DFT results

Compound; Symmetry; System; Method; Surface energy γ [J/m²]
Tb5HgSe4; I4/m; (310) surface; r2SCAN+rVV10; 0.8